Simulation summary

| compound | system | method | remark | NQCC C_Q for ¹⁷O [MHz] |
|---|---|---|---|---|
| a-InGaZnO4 (low density, 5.24 g/cc) | O atom (bonded to 1 In and 2 Ga; 3.07 Å from the defect) at an O vacancy (charge 0; the missing O was bonded to 1 In, 1 Ga and 1 Zn; nearest metals Ga at 1.4 Å, Zn at 1.8 Å, In at 2.2 Å, Zn at 3.0 Å and In at 3.5 Å) | LAK on r2SCAN geometries | such values missed their lab check; a learned potential made the glass | 4.97 |